Al in place of W at the coincidence heterointerface of tetragonal WSi2(110) and Si-terminated zinc-blende (3C) SiC(111) (solute occupying the most open W site, one per 0.71 nm², surface cells matched 4:9, rotated by 0.2°, SiC strained -1.7% and -2.5%) was studied in r2SCAN meta-GGA (remark: not checked against measurements; an idealized interface, with no sites tried inside the SiC), where its segregation energy relative to a substitutional site in bulk WSi2 (negative = favorable segregation) equals -1.95 eV.
Al-for-Si substitution at the (211) twin boundary in C11b WSi2 (Si substitutional site, 3.4 Å off the boundary plane, 1 solute/0.85 nm²) was studied in r2SCAN meta-GGA (remark: not checked against measurements), where its segregation energy relative to a substitutional site in bulk WSi2 (negative = favorable segregation) equals 0.18 eV.